compound & symmetry & system & method & remark & result \\
\hline
isolated neutral S–Sc diatomic system & - & lowest unrestricted SCF solution located & scalar-relativistic PBE0 & unlike r2SCAN's & net number of unpaired spins (0.4 Å apart) 3; net number of unpaired spins (1.2 Å apart) 1 \\
antipolar orthorhombic (Pbca) ZrO2 & - & clamped to the polar phase's (111) plane at +1% biaxial strain, in its own lowest orientation & r2SCAN+rVV10 & - & effective coordination number of Zr 6.8; mean bond length of Zr 2.158 Å; effective coordination number of O 3.4; mean bond length of O 2.157 Å \\
Ba & Cmcm & r2SCAN structure, axes a < c < b & r2SCAN + Boltzmann transport with a constant mean free path & not checked against measurements; the structure isn't fully relaxed; the lattice has imaginary phonons at 295 K in one or more functionals & transverse orbital magnetoresistance Δρ/ρ (averaged over three axes, with field times mean free path at 100 T nm) 2.2 %; transverse orbital magnetoresistance Δρ/ρ (averaged over three axes, with field times mean free path at 1000 T nm) 71 %; longitudinal orbital magnetoresistance Δρ/ρ (averaged over three axes, with field times mean free path at 100 T nm) 0.57 %; longitudinal orbital magnetoresistance Δρ/ρ (averaged over three axes, with field times mean free path at 1000 T nm) 12 % \\
reaction 1/2 [NiCl2]2(g) + 8 SiH2Cl2(g) → NiSi2(s) + 6 SiHCl3(g) + 5 H2(g) & - & - & optB88-vdW//rev-vdW-DF2 & this method missed its lab check, putting depositions too far uphill & electronic reaction energy -3.68 eV; reaction free energy with each gas at 1 bar (200 °C) -4.51 eV; reaction free energy with each gas at 1 bar (300 °C) -4.65 eV; reaction free energy with each gas at 1 bar (400 °C) -4.79 eV \\
transition state of the gas-phase abstraction Si(CH3)3(N(CH3)2) + H → Si(CH2)(CH3)2(N(CH3)2) + H2 & - & doublet-state reaction & ωB97X-D3(BJ) & - & C-H distance (breaking bond) 1.37 Å; C-H Mayer bond order (breaking bond) 0.45; H-H distance (forming bond) 0.94 Å; H-H Mayer bond order (forming bond) 0.51 \\
gas-phase EI fragmentation MoCl$_2$Br$_3$ + e⁻ → [MoClBr$_3$]⁺ + Cl + 2e⁻ & - & - & B2GP-PLYP-D3(BJ)//ωB97X-D3(BJ) & not checked against measurements & thermochemical threshold energy at 0 K 10.25 eV \\
gas-phase dissociative ionization e⁻ + ZnCl(NMe2) → ZnCl + NMe2⁺ + 2 e⁻ & - & - & B2GP-PLYP-D3(BJ)//ωB97X-D3(BJ) & not checked against measurements; a ground state's spin is unsure; the ion is taken intact, though it has a lower isomer & thermochemical threshold energy at 0 K 11.66 eV \\
a-In-Ga-O (cation ratio In:Ga = 1:1) & - & O atom (bonded to 2 In and 1 Ga; 2.73 Å from the defect) at an O vacancy (charge 0; the missing O was bonded to 2 In and 1 Ga; nearest metals In at 1.6 Å, In at 1.8 Å, Ga at 2.2 Å, Ga at 3.6 Å and Ga at 3.7 Å) & r2SCAN & such values missed their lab check; a learned potential made the glass & quadrupole coupling C_Q of ¹⁷O 5.67 MHz; field-gradient asymmetry η 0.21 \\
the aqueous cleavage of the Si-O bond of SiF3-OPO(OH)2 (a cluster model of phosphosilicate glass) by HF2⁻ & - & 3 further explicit waters, etchant at 1 mol/L, associative path & ωB97M-V/C-PCM//B3LYP-D4 & this method missed its lab check; the change with temperature is unreliable & log10 of the Eyring rate per bond in s⁻¹ (80 °C, 1 mol/L of etchant) 7.8 \\
the gas-phase dissociative ionization e⁻ + GaH3(py) → GaH3 + pyridine⁺ + 2 e⁻ & - & py: pyridine & B2GP-PLYP-D3(BJ)//ωB97X-D3(BJ) & not checked against measurements & thermochemical threshold energy at 0 K 10.13 eV \\
a-In-Zn-O (cation ratio In:Zn = 1:3) & - & O atom (bonded to 4 Zn; to 1 In and 3 Zn without the defect; 3.00 Å from the defect) at an O vacancy (charge 0; the missing O was bonded to 1 In and 3 Zn; nearest metals In at 1.7 Å, Zn at 1.8 Å, Zn at 1.9 Å, Zn at 2.3 Å and Zn at 3.4 Å) & HSE06 on r2SCAN geometries & such values missed their lab check; a learned potential made the glass & quadrupole coupling C_Q of ¹⁷O -2.66 MHz \\
peroxy linkage formed by self-trapped holes (charge state +2) in an amorphous oxide of Ga and Zn in the atomic ratio 1:5 & - & within a few Å of an O site at E$_V$, initial d(O–Zn) = 1.89, 1.90, 1.92 Å & r2SCAN & a learned potential made the glass; not checked against measurements, and a related check on crystals missed; a single hole may be bound too weakly; one site in one model; the holes would rather be in the valence band & effective correlation energy U 0.41 eV \\
β-Si3N4 & P63/m & Se on N's site, on the N site with 3 Si neighbours at a mean 1.73 Å, net spin 1 μB at charge +2 and 0 μB at charge +1, in a metastable form at charge +1 & HSE06 & such barriers missed their lab check, and real ones can be far lower & classical capture barrier from the configuration-coordinate curves (hole capture at charge +1) 0.05 eV; Marcus capture barrier (hole capture at charge +1) 0.06 eV \\
bare amorphous Al2O3 & - & reaction Al(OCH3)2* + CH3OH(g) → Al(OCH3)3* + H* (on O) at a top Al atom (originally bonded to 3 O), 1.11 nm² cell & RPBE//r2SCAN+rVV10 & not checked against measurements; one patch of a glass that a learned potential made & reaction energy of the ligand's uptake -0.72 eV \\
InGaZnO$_4$ (amorphous) & - & O atom (bonded to 2 In and 2 Ga; to 3 In and 2 Ga without the defect; 3.65 Å from the defect) at interstitial H (charge -1; as a hydroxyl; nearest metals Ga at 2.3 Å, In at 2.4 Å, Ga at 2.4 Å, Ga at 2.6 Å and In at 3.0 Å) & HSE06 on r2SCAN geometries & such values missed their lab check; a learned potential made the glass; metals trap two of the electrons, and in HSE06 such forms are almost never as stable as charge +1; includes a lasting rearrangement of the glass & quadrupole coupling C_Q of ¹⁷O 5.05 MHz \\
transition state in the aqueous cleavage of the Ga-O bond of Ga(OH)2(H2O)-OZn(OH)(H2O)2 (a cluster model of an oxide of In, Ga, Zn or Sn, such as IGZO or ITO) by acid hydrolysis with H3O⁺ & - & 3 further explicit waters, etchant at 1 mol/L, hydrolysis; at this point: Ga-O breaks & ωB97M-V/SMD//B3LYP-D4 & - & Ga-O Wiberg bond order (bond to the leaving group) 0.10; intrinsic atomic orbital charge on the central Ga 1.37 e; intrinsic atomic orbital charge on the leaving O -1.03 e \\
Ti-site-substituted BaTiO$_3$ in the perovskite structure (6 Zr per 8 f.u.) & - & one quasi-random cell, stress-free, space group Cmc21, pseudocubic axes a ≤ b ≤ c, single domain at 0 K and fixed strain & PBEsol & the same calculation in r2SCAN+rVV10 missed its lab check; the cell is polar, so this may be a frozen ferroelectric's response & mean static permittivity 105; static permittivity along a 134; static permittivity along b 134; static permittivity along c 48.0 \\
zinc-blende BP & F-43m, no. 216 & Ni interstitial (Ni$_{\mathrm{i}}$) & DD-RSH-CAM & a lower state may be missing; a further charge may be stable; this method missed its lab check & highest stable charge 1 e; lowest stable charge 0.00 e \\
(01-12)-oriented InF$_3$ surface & - & reaction In* + 3 F* + 3 Hacac(g) → In vacancy + In(acac)3(g) + 3 HF(g) at a top In atom (originally bonded to 6 F), surface unit cell of 1.17 nm² & rev-vdW-DF2//r2SCAN+rVV10 & r2SCAN+rVV10 missed its lab check on which materials etch & overall reaction energy per atom removed 3.03 eV \\
near-interface regular oxygen atom, a-Al$_2$O$_3$ on a-InGa$_3$Zn$_2$O$_8$ & - & 1.2 Å into the amorphous Al2O3 from interface 2, total charge +1, reaction: O-H → H on another O, sought towards the channel's middle & r2SCAN & one path at one site in one model; the products have a lower arrangement; only H's modes are counted; not checked against measurements & zero-point correction to the forward barrier (with hydrogen) -0.134 eV; zero-point correction to the forward barrier (with deuterium) -0.094 eV; zero-point correction to the reverse barrier (with hydrogen) -0.125 eV; zero-point correction to the reverse barrier (with deuterium) -0.089 eV; zero-point correction to the reaction energy (with hydrogen) -0.008 eV; zero-point correction to the reaction energy (with deuterium) -0.006 eV \\
ZrSi$_2$ & Cmcm, no. 63 & Zr-site vacancy (V$_{\mathrm{Zr}}$) & PBEsol & the same calculation in r2SCAN missed its lab check on diffusion in compounds & effective formation energy (stoichiometric crystal at 300 °C) 1.26 eV \\
vacancy-compensated La-doped ZrO$_2$ (monoclinic, P21/c) with 6.25% La on cation sites and 1.56% vacancies on O sites & - & film constrained in plane to the (111) net of the polar phase, biaxially strained by +1%, own lowest-energy orientation, alloy modeled by one Zr$_{30}$La$_2$O$_{63}$ SQS & r2SCAN+rVV10 & - & mean Bader charge of La 2.13 e; mean Bader charge of Zr 2.67 e; mean Bader charge of O -1.34 e \\
organosilicate glass (SiCOH) with one methyl group to each Si (modelled as Si22C22O33H66) & - & reaction Si-CH3 + HCl → Si-Cl + CH4 of one molecule with one Si-CH3 bond, at one 1.84 Å bond picked as typical, with the attacked Si bonded to 3 O and 1 C, and the leaving C to 3 H and 1 Si at angles of 109°, 112° and 112° to the bond, at the transition state & r2SCAN+rVV10 & the glass is a bond-switching model & Bader charge of the attacked Si 3.16 e; Bader charge of the leaving C -0.40 e; Bader charge of the molecule's Cl -0.70 e; Bader charge of the transferred H 0.05 e \\
GeAsSe & Pnna & interstitial N, with the pure elements as reservoirs & HSE06 & a lower state may be missing; not checked against measurements & formation energy with Fermi level in mid gap 2.06 eV; most stable charge with Fermi level in mid gap 0.00 e; formation energy with Fermi level at valence band top (charge +1) 1.40 eV; formation energy with Fermi level at valence band top (charge 0) 2.06 eV; formation energy with Fermi level at valence band top (charge -1) 3.65 eV \\